First-principles data

compound, functional, "B–F distance in the transition state, breaking bond [Å]", fluorine-hydrogen distance in the activated complex (bond being formed) [Å], "imaginary frequency of the transition state (magnitude, rigid slab) [1/cm]", net atomic Bader charges summed over the adsorbate in the transition state [e], ZPVE correction to the forward barrier height [eV]
BF* + H* -> HF* + B* step on the Rh(100) slab, rev-vdW-DF2, 1.69, 1.10, 789, 0.28, -0.05